| formula | space group | theory | net magnetic moment [μB per atom] |
|---|---|---|---|
| ThLuP2 | No. 123 | r2SCAN | 0.0 |
| rubidium chlorate (RbClO3) | No. 160 | HSE06 | 0.0 |
| PdKCsI6 | No. 216 | r2SCAN | 0.0 |
| lithium orthoniobate (Li3NbO4) | No. 2 | r²SCAN+rVV10 | 0.0 |
| Tl5CuMg4 | No. 83 | r2SCAN | 0.0 |
| Rb2Se2S | No. 36 | r²SCAN+rVV10 | 0.0 |
| WMg2SrN4 | No. 121 | r2SCAN | 0.0 |
| ReTaTi2 | No. 139 | BEEF-vdW | 0.0 |
| Hf2BaS4 | No. 10 | r2SCAN | 0.0 |
| W3SnO9 | No. 191 | r2SCAN | 0.0 |
| AlTh3C | No. 221 | r2SCAN | 0.0 |
| AlIr2Mg | No. 123 | r2SCAN | 0.0 |
| Be2MgCl6 | No. 21 | r²SCAN+rVV10 | 0.0 |
| Lu2MgPo4 | P2/m | r²SCAN+rVV10 | 0.0 |
| NaF3 | No. 58 | r2SCAN | 0.0 |
| RaAsS3 | No. 14 | r²SCAN+rVV10 | 0.0 |
| Ag4Mg2Ca | No. 139 | r2SCAN | 0.0 |
| VNbRb2O6 | No. 12 | r2SCAN | 0.0 |
| Sn2La | No. 65 | r2SCAN | 0.0 |
| Zn4CaO5 | No. 82 | r2SCAN | 0.0 |
| SnMoTa2 | No. 131 | r2SCAN | 0.0 |
| Sc2Tc3Ru | P63/mmc | r2SCAN | 0.0 |
| vanadium antimonate (VSbO4) | No. 31 | r2SCAN | 0.0 |
| KPH2S4 | No. 4 | r²SCAN+rVV10 | 0.0 |